{"formula": "trigonal SnSi2Ge3", "sg": "P3m1", "case": "(11-20) slab, film thickness: 8.1 Å, termination: H", "xc": "revPBE", "ionization potential (IP) [eV]": 4.42}
{"formula": "orthorhombic FeMoAs2", "sg": "Pmn2_1", "case": "(100) slab, thickness t = 5.0 Å", "xc": "DFT-PBE", "net magnetic moment μ [μB/atom]": 0.20}
{"formula": "rhombohedral HfSiC2", "sg": "R3m", "xc": "DFT (LDA)", "remark": "doubtful: it includes the strain energy of another functional's geometry", "formation enthalpy [eV atom⁻¹]": -0.01}
{"formula": "orthorhombic WTiO4", "sg": "Pnc2", "case": "neutral titanium-on-tungsten antisite, 24-atom supercell, elemental reference states", "xc": "DFT-PBEsol", "energy of formation [eV]": -4.00}
{"formula": "hexagonal Ba3SrH6N2Se12", "sg": "P-6", "case": "phosphorus substitutional on selenium (2-fold site), 1 in every 12 substituted", "xc": "HSE06@PBE", "calculated largest energy gap near the Fermi level [eV]": 0.866, "calculated E_gap (HOMO-LUMO) [eV]": 0.866, "total magnetic moment per cell [μB]": 1, "largest local magnetic moment (spin contribution) [μB]": 0.315}
{"formula": "orthorhombic TiVSi4", "sg": "Amm2", "xc": "DFT-PBEsol", "near-Fermi-level density of states (DOS, window half-width ≈ 0.2 eV) [states/eV per atom]": 0.489}
{"formula": "cubic RuRhAgAl", "sg": "F-43m", "xc": "PET-OMat-S (machine-learned potential)", "remark": "without LO-TO splitting", "highest Γ-point phonon frequency [cm^-1]": 255}
{"formula": "SrFe2P4O14", "sg": "P-1", "case": "Ti substituting for Fe (site 2 of 2), 1 in 4", "xc": "DFT-PBE", "remark": "not the ground state", "a [Å]": 4.893, "unit-cell edge length b [Å]": 7.133, "lattice parameter c [Å]": 8.117, "average distance from the dopant site to its 6 nearest neighbors [Å]": 1.965, "relative change in mean atomic volume [%]": 0.481}
{"formula": "wolframite nickel(II) tungstate", "case": "(001) slab, thickness t = 4.9 Å", "xc": "SevenNet-l3i5 (machine-learned potential)", "specific surface energy [J/m2]": 1.09}
{"formula": "monoclinic HfPtS4", "sg": "P2/m", "case": "two-dimensional structure, 1 layer thick", "xc": "DFT (LDA)", "electron affinity [eV]": 5.45}
{"formula": "B3 aluminum arsenide", "measured": "band gap 2.16 eV (cubic, indirect)", "xc": "PBE+D3", "calculated largest energy gap near the Fermi level [eV]": 1.631, "calculated E_gap (HOMO-LUMO) [eV]": 1.631}
{"formula": "tetragonal TiVO4", "sg": "I-4m2", "xc": "DFT-PBE", "remark": "without LO-TO splitting", "highest Γ-point phonon frequency [cm^-1]": 593}
{"formula": "tetragonal In5PAs4", "sg": "I-4m2", "case": "(100) slab, thickness t = 8.6 Å", "xc": "PET-MAD-S 1.6 (machine-learned potential)", "specific surface energy [J/m2]": 0.59}
{"formula": "monoclinic MoTeSe", "sg": "C2/m", "case": "two-dimensional structure, 2-layer slab", "xc": "GLLB-SC", "calculated E_g^dir [eV]": 1.692}
{"formula": "LiZn", "case": "(111) film, about 14 Å thick, with Ga for the outermost Zn", "xc": "DFT-PBEsol", "mean nearest-neighbour distance [Å]": 2.580, "vertical distance between the top and bottom atoms [Å]": 12.82, "minimum distance d_min from a substitution site to any atom in the rest of the slab [Å]": 2.558}
{"formula": "hexagonal TaMoN2", "sg": "P-6m2", "case": "neutral molybdenum-on-tantalum antisite, 36-atom supercell, elemental reference states", "xc": "DFT (LDA)", "remark": "doubtful: it includes the strain energy of another functional's geometry", "energy of formation [eV]": 1.35}
{"formula": "SrSi2", "sg": "R-3m", "case": "(11-20) surface, 7.8 Å film", "xc": "r²SCAN+D3(BJ)", "work function Φ [eV]": 2.93}
{"formula": "rhombohedral BaPbTi2O6", "sg": "R3m", "xc": "DFT-PBE", "mean atomic volume [Å^3/atom]": 13.2}
{"formula": "Ti2HfCN2", "sg": "I4/mmm", "case": "(110) surface, 4.4 Å film", "xc": "DFT-r2SCAN", "remark": "doubtful: it includes the strain energy of another functional's geometry", "specific surface energy [J/m2]": 1.61}
{"formula": "monoclinic Hf2GeSi3N8", "sg": "Cm", "xc": "DFT (LDA)", "formation enthalpy [eV atom⁻¹]": -1.36}
{"formula": "trigonal SnPt2S6", "sg": "P-31m", "case": "two-dimensional structure, 1 layer thick", "xc": "PBE+D3(BJ)", "electron affinity [eV]": 4.41}
{"formula": "triclinic Pd2As3P", "sg": "P1", "xc": "DFT (LDA)", "remark": "doubtful: the gap is so narrow that the bands may be inverted", "hole effective mass (harmonic mean over directions) [m_e]": 0.200}
{"formula": "trigonal InGa2N3", "sg": "P3m1", "case": "neutral indium vacancy (site 2 of 2), 36 atoms per supercell", "xc": "DFT-PBEsol", "remark": "doubtful: the moment doesn't fit the electron count, so bands are partly filled on this k-mesh", "total magnetic moment per cell [μB]": 2.75, "largest local magnetic moment (spin contribution) [μB]": 0.515}
{"formula": "monoclinic InScAl2N4", "sg": "Pm", "xc": "mBJ", "calculated band gap [eV]": 3.10}
{"formula": "rhombohedral AuGaTe2", "sg": "R3m", "case": "(11-20) slab, thickness t = 6.8 Å", "xc": "DFT-PBEsol", "remark": "doubtful: it includes the strain energy of another functional's geometry", "specific surface energy [J/m2]": 0.24}
{"formula": "MgW", "case": "(100) thin film, ca. 12 Å thick", "xc": "DFT-PBE", "a [Å]": 4.308, "unit-cell edge length b [Å]": 4.747, "mean nearest-neighbour distance [Å]": 2.702, "vertical distance between the top and bottom atoms [Å]": 10.51}
{"formula": "rhombohedral InGaScAlO6", "sg": "R3", "xc": "MACE-MPA-0 (machine-learned potential)", "mean atomic volume [Å^3/atom]": 10.9}
{"formula": "monoclinic Al4P2AsSb", "sg": "Cm", "xc": "DFT-PBE", "mean atomic volume [Å^3/atom]": 23.6}
{"formula": "GeCrTe3", "case": "sheet", "xc": "revTPSS", "net magnetic moment μ [μB/atom]": 0.60}
{"formula": "table salt", "case": "(001) thin film, ≈14 Å thick, Na → Ag substitution at the outermost Na sites", "xc": "DFT-PBEsol", "electron affinity [eV]": 4.21}
{"formula": "rhombohedral calcium nitride fluoride", "sg": "R-3m", "case": "neutral nitrogen vacancy, 28-atom supercell, elemental reference states", "xc": "DFT-PBE", "energy of formation [eV]": 3.47}
{"formula": "tetragonal germanium diselenide", "sg": "I-42d", "case": "neutral interstitial oxygen atom, 24 atoms per supercell", "measured": "undoped GeSe2 (amorphous): optical gap 2.1 eV (298 K)", "xc": "HSE06@PBE", "calculated largest energy gap near the Fermi level [eV]": 2.379, "calculated E_gap (HOMO-LUMO) [eV]": 2.379}